Calculated properties

LAK on r2SCAN geometries run on Ga-Zn-O in the amorphous phase (Ga:Zn at. ratio 1:2), O atom (bonded to 2 Ga and 2 Zn at 1.87 to 2.01 Å), defect-free, melt-quenched sample 2 (remark: such values missed their lab check; a learned potential made the glass) finished: quadrupole coupling C_Q of ¹⁷O = 2.41 MHz
r2SCAN+rVV10 run on one Ni atom adsorbed on 4% biaxially tensile-strained free-standing pristine monolayer 1H-WSe2, saddle-point geometry for through-sheet diffusion finished: distance from the sheet's mid-plane = 0.00 Å, Bader charge of Ni = -0.01 e, Hirshfeld moment of Ni = 0.00 μB, net spin moment = 0 μB, shortest Ni-W distance = 2.30 Å, shortest Ni-Se distance = 2.57 Å
harmonic transition-state theory on optB88-vdW//rev-vdW-DF2 run on *BHBr → *BBr + *H over Mo(110) (remark: the same calculation in rev-vdW-DF2 missed its lab check on barriers) finished: log10 of the forward rate constant in s⁻¹ (200 °C) = 9.9, log10 of the forward rate constant in s⁻¹ (300 °C) = 10.5, log10 of the forward rate constant in s⁻¹ (400 °C) = 10.9, log10 of the backward rate constant in s⁻¹ (300 °C, per site at unit coverages) = 9.9
DFT-r2SCAN run on InGaZnO4 in the amorphous state, interstitial H (charge 0; as H on metal; nearest metals Zn at 1.7 Å, Zn at 1.8 Å, In at 2.4 Å, Zn at 2.5 Å and In at 3.2 Å) (remark: not checked against measurements; a learned potential made the glass; this form is never the stable one in HSE06) finished: standard deviation of the whole ESR pattern from In, Ga and H hyperfine splittings = 18.1 mT, standard deviation of the whole ESR pattern from In, Ga and H hyperfine splittings (without the nucleus that adds most) = 12.6 mT, participation ratio of the spin (as a share of a cell of about 170 atoms) = 0.045
LAK on r2SCAN geometries run on amorphous In-Ga-Zn oxide (In:Ga:Zn = 1:3:2), Zn atom (bonded to 4 O; 2.79 Å from the defect) at interstitial H (charge -1; as H on metal; nearest metals Ga at 1.6 Å, Ga at 2.5 Å, Zn at 2.8 Å, Zn at 2.9 Å and Zn at 3.4 Å) (remark: such values missed their lab check; a learned potential made the glass; usually not the lowest form at this charge; includes a lasting rearrangement of the glass) finished: quadrupole coupling C_Q of ⁶⁷Zn = -13.6 MHz
transition-state theory on rev-vdW-DF2//r2SCAN+rVV10 run on silicon (100) surface, 2×1 dimer reconstruction, with one hydrogen atom on each dimer atom, bis(cyclopentadienyl)dimethylhafnium adsorbed, cell footprint 1.18 nm² (remark: not checked against measurements) finished: log10 of the rate constant of molecular desorption in s⁻¹ (150 °C) = 12.6
DFT-r2SCAN run on Al-terminated CsCl-type RhAl(111) with a flat, clean surface, primitive surface cell finished: relaxation of the top interlayer spacing (negative if it contracts) = -0.1 %
transition-state theory on HSE06-D3(BJ)//r2SCAN+rVV10 run on a-Si3N4 surface bearing 4.3 NH2 groups and 4.3 NH groups per nm², bis(ethylcyclopentadienyl)ruthenium adsorbed on a full inhibitor layer of methanesulfonic acid (bound by MeSO3H + NH2* → CH3SO3* + NH3; 3.4 per nm²), less one molecule per cell,, surface cell area 1.16 nm², p = 10 Pa (remark: not checked against measurements; one patch of a glass that a learned potential made; the slab has a lower form; with estimated vibrations) finished: log10 of the equilibrium fractional coverage by the intact molecule, ignoring reactions (250 °C) = -5.7
RPBE run on fcc-Cu(111)/hcp-Ru(0001)/fcc-Cu(111) with a 2-atomic-layer Ru film, listed from the bottom up, coherent, strained by up to 6.5%, close-packed rows parallel, the two leads aligned (remark: the same calculation in r2SCAN missed its lab check; an idealized interface; a layer is distorted or partly rebuilt) finished: work of adhesion (between the Ru and the upper Cu) = 2.75 J/m²
PBE0-D3(BJ) run on the gas-phase reaction Ge(OMe)4 + HF → GeF(OMe)3 + MeOH (remark: not checked against measurements; the barrier from the reactants' complex may be much higher) finished: activation enthalpy at 298 K (one step, from separated reactants) = 18.7 kJ/mol, activation entropy at 298 K and 1 bar (one step, from separated reactants) = -153 J/(mol K)
harmonic transition-state theory on rev-vdW-DF2 run on surface reaction CH2NH(a) → CH2(a) + NH(a) over Si-terminated PtSi(011) (axes b < a < c) (remark: this method missed its lab check on barriers) finished: log10 of the forward rate constant in s⁻¹ (200 °C) = -3.6, log10 of the forward rate constant in s⁻¹ (300 °C) = -0.5, log10 of the forward rate constant in s⁻¹ (400 °C) = 1.8, log10 of the reaction probability per collision from the gas (300 °C) = -0.8
DFT (LDA) run on wurtzite Al0.75Sc0.25N with compensating vacancies on 2.08% of the cation sites and compensating vacancies on 2.08% of the N sites, stress-free, one quasi-random Al35Sc12N47 cell finished: static permittivity perpendicular to c (at fixed strain) = 9.56, static permittivity along c (at fixed strain) = 13.86
rev-vdW-DF2 run on SiH4* → SiH3* + H* on Si-terminated C54-TiSi2(111) with preadsorbed CH3CH(CH3)O at 4.4 nm⁻², 1.36 nm² of surface per periodic cell (remark: this method missed its lab check on clean surfaces' barriers; the layer has a lower arrangement that the search missed; the surface itself rearranges; counts from the reactant's rearranged layer; the top may be too high, as its layer is in a higher form than the reactant's; the search may have missed a lower arrangement of the layer; the clean surface's value is doubtful; it binds differently on the clean surface) finished: energy of the transition state less that on the clean surface, both relative to the gas = 0.88 eV
RPBE run on Ge (space group Fd-3m, no. 227), [111] tensile deformation with full transverse and shear relaxation finished: true tensile stress (at 15% tensile strain) = 10.7 GPa, true tensile stress (at 17.5% tensile strain) = 10.9 GPa, true tensile stress (at 18.8% tensile strain) = 10.8 GPa, true tensile stress (at 20% tensile strain) = 10.3 GPa
DFT-PBEsol run on Ru (space group P63/mmc), Mo on Ru's site at the prismatic ⟨a⟩ edge dislocation, Burgers vector 1/3⟨11-20⟩, line along [0001], glide plane (1-100), one defect per 8.5 Å of line (remark: the same calculation in r2SCAN missed its lab check in other metals) finished: binding energy to the dislocation (positive if they attract) = 0.42 eV
ωB97M-V/SMD//B3LYP-D4 run on second transition state in the aqueous cleavage of the Ge-H bond of Ge(GeH3)(OH)2-H (a cluster model of germanium) by water, 3 further explicit waters, in pure water, associative path; at this point: Ge-H breaks and H transfer finished: Ge-H Wiberg bond order (bond to the leaving group) = 0.38, intrinsic atomic orbital charge on the central Ge = 1.22 e, intrinsic atomic orbital charge on the leaving H = -0.26 e
RPBE run on zinc at the Σ5 (210)[001] symmetric tilt grain boundary in fcc copper, 1 solute atom per 0.86 nm² (remark: only its sign in r2SCAN was checked against measurements) finished: Rice-Wang change in the work of separation per solute atom (negative if embrittling) (solute at its most stable site on either fracture surface) = -0.14 eV
DFT-r2SCAN run on amorphous In-Ga-Zn oxide (In:Ga:Zn = 1:3:6), O atom (bonded to 2 Ga and 1 Zn; 3.07 Å from the defect) at interstitial H (charge -1; as H on metal; nearest metals Zn at 1.7 Å, In at 1.9 Å, Zn at 2.8 Å, Zn at 2.9 Å and Zn at 3.2 Å) (remark: not checked against measurements; a learned potential made the glass; usually not the lowest form at this charge; without the cell's charged background, about 0.2 eV higher per unit of positive charge; with the core hole its sign may differ) finished: initial-state O 1s binding-energy shift (relative to its element's mean in the defect-free film) = 0.27 eV, initial-state O 1s binding-energy shift (relative to the same atom without the defect) = -0.26 eV
LAK ΔSCF on r2SCAN geometries run on a-In–Ga–Zn–O with cation ratio In:Ga:Zn = 2:1:1, O atom (of a hydroxyl; neighbours In at 2.17 Å (which has 6 O), In at 2.25 Å (6 O), In at 2.29 Å (6 O); H at 0.967 Å; 0.97 Å from the defect) at interstitial H (charge +1; as a hydroxyl; nearest metals In at 2.7 Å, In at 2.7 Å, In at 2.8 Å, In at 3.2 Å and Ga at 3.4 Å) (remark: a learned potential made the glass; without the cell's charged background, about 0.2 eV higher per unit of positive charge) finished: core-level O 1s binding-energy shift (relative to its element's mean in the defect-free film) = 2.38 eV
LDA on r2SCAN+rVV10 geometries run on vacant O site at the 180° domain wall lying in the (010) plane of the polar o-phase (Pca2₁) of HfO2, sign-flipped tetragonal distortion, zero polar-layer shift, Pbca-like at the wall, q = +1, defect at x = 0.25, y = 0.25, z = 0.25 of the nonpolar parent cell, 4-fold O site, areal density 1/(53 Å²) on the wall, wall migration with oxygen passing through the plane of cations (remark: not checked against measurements; uncorrected for its images' field, which can attract the wall) finished: barrier for the wall to step through the defect (easier direction) = 1.006 eV, barrier for the wall to step through the defect (harder direction) = 1.029 eV, highest overall climb for the wall to pass the defect (easier direction) = 1.048 eV, highest overall climb for the wall to pass the defect (harder direction) = 1.048 eV
r2SCAN+rVV10//rev-vdW-DF2 run on adsorbed SiF3CH3 on the Ru/Si-terminated (110) surface of CsCl-type RuSi (remark: the same calculation in rev-vdW-DF2 missed its lab check on binding energies) finished: harmonic free energy of adsorption at 10 Pa (200 °C) = 0.78 eV, harmonic free energy of adsorption at 10 Pa (300 °C) = 1.00 eV, harmonic free energy of adsorption at 10 Pa (400 °C) = 1.22 eV
ωB97M-V//ωB97X-D3(BJ) run on gaseous GaH2, name: gallium dihydride finished: change in the cation's energy on relaxing from the neutral's geometry = -1.06 eV, change in the anion's energy on relaxing from the neutral's geometry = -0.40 eV
ωB97M-V//ωB97X-D3(BJ) run on abstraction reaction ZrF4 + H → ZrF3 + HF in the gas phase finished: Eckart tunneling factor at the highest transition state (100 °C) = 1.4, Eckart tunneling factor at the highest transition state (200 °C) = 1.2, Eckart tunneling factor at the highest transition state (300 °C) = 1.1, Eckart tunneling factor at the highest transition state (400 °C) = 1.1
scalar-relativistic CCSD(T) run on pair of neutral Zn and La atoms in vacuum, zero of energy at infinitely separated atoms, lowest electronic state obtained (remark: not checked against measurements) finished: interaction energy (0.9 Å apart) = 278.3 eV, interaction energy (1 Å apart) = 173.2 eV, interaction energy (1.1 Å apart) = 111.9 eV, interaction energy (1.2 Å apart) = 74.46 eV, interaction energy (1.3 Å apart) = 50.38 eV, interaction energy (1.4 Å apart) = 34.42 eV
r2SCAN+rVV10 run on brookite-type TiO2 with 2 Er on the Ti sublattice and 1 vacancy on the O sublattice per 8 formula units, most stable of the configurations tested, unstressed P-1 structure (remark: not checked against measurements; the brookite cell is partly reconstructed; the brookite cell's phonons weren't tested) finished: shortest lattice constant = 5.051 Å, middle lattice constant = 5.222 Å, longest lattice constant = 10.171 Å, volume per formula unit = 33.18 Å³, largest displacement from an ideal site = 1.12 Å
r2SCAN+rVV10 run on unsupported (101) nanosheet comprising 8 cationic layers of orthorhombic Pca21-Hf0.5Zr0.5O2, polarization along c, alternating Hf and Zr planes, 1 Cl⁻ adsorbed on the positive surface and as many H⁺ on the negative surface per 37 Å² cell (remark: the same calculation in HSE06 missed its lab check; sensitive to the arrangement of H; the k-mesh can miss a band edge) finished: ionisation energy (from the bulk band edge, polarization's positive face) = 7.44 eV, ionisation energy (from the bulk band edge, polarization's negative face) = 6.09 eV
r2SCAN+rVV10 run on Al2O3 in the amorphous state, reaction Al-O + H2O → Al-OH + H-O of one molecule with one Al-O bond, search over bonds of this kind, lowest result (remark: barely checked against measurements; a learned potential made the glass; probably about 0.2 eV too low, to judge by coupled cluster on molecules; the search is unsure in glasses with a metal; includes a lasting rearrangement of the glass) finished: transition-state energy (relative to the free gas and the empty glass) = -0.94 eV
r2SCAN+rVV10 run on Hf0.5Zr0.5O2 (polar orthorhombic, Pca2_1) with Y on 6.25% of cation sites and O-site vacancies of which 1.56% of O sites are compensating and 1.56% uncompensated, stress-free cell, one SQS of composition Hf15Zr15Y2O62, uniform +P to -P reversal, polar ↔ spacer layers (remark: an electronic state is unsure) finished: volume per cation site (at the transition state) = 33.83 Å³, calculated band gap (at the transition state) = 1.50 eV
r2SCAN + Boltzmann transport run on fcc-Rh(100) + 1 Ru adatom/cell, slab cell with in-plane area A = 116 Å^2 (remark: this method missed its lab check; a lower electronic state was found but not used) finished: diffuseness 1 - p of electron scattering (share of drift momentum lost, 0 if specular) = 0.649, added resistivity times thickness per surface of a thick film = 4.32 μΩ cm nm, diffuse-scattering cross-section per defect = 27.7 Å², rise in resistivity times thickness over the clean surface's, scaled to one defect per nm² = 1.84 μΩ cm nm
rev-vdW-DF2 run on the reaction Mo(H2O)(NH2)* → Mo(NH2)* + H2O* on Mo/N-terminated β-Mo2N(001) (remark: this method puts whole depositions too far uphill) finished: reaction energy (each species adsorbed separately) = 0.22 eV
transition-state theory on r2SCAN+rVV10 run on amorphous SiO2 surface with 4.1 fluorine atoms per square nanometer, etch step (*O)SiF3 + CH3F(g) → *OCH3 + SiF4(g) (CH3F breaking the last Si-O back bond; once the site has reacted with 1 HF), reaction site: Si, initial bonds to F: 1.56, 1.57 and 1.57 Å, to O: 1.61 Å, bond broken: 1.61 Å, cell area: 1.45 nm² (remark: this method missed its lab check on barriers; one patch of a glass that a learned potential made; one site of one small amorphous model; the surface is metastable, as it has a lower form) finished: log10 of the rate of crossing the barrier in s⁻¹ (from the gas at 1 Torr, per free site, 25 °C) = -32.0, log10 of the rate of crossing the barrier in s⁻¹ (from the gas at 1 Torr, per free site, 250 °C) = -17.6, log10 of the rate of crossing the barrier in s⁻¹ (from the gas at 1 Torr, per free site, 600 °C) = -9.7, log10 of the rate constant of crossing the barrier in s⁻¹ (from the adsorbed state, 25 °C) = -25.2, log10 of the rate constant of crossing the barrier in s⁻¹ (from the adsorbed state, 250 °C) = -9.8
RPBE run on HF adsorbed on bare W(110), coverage 0.88 per nm², intact (remark: the same calculation in r2SCAN+rVV10 missed its lab check; at best metastable, as a reacted form is lower in r2SCAN+rVV10) finished: adsorption energy (negative if bound) = -0.10 eV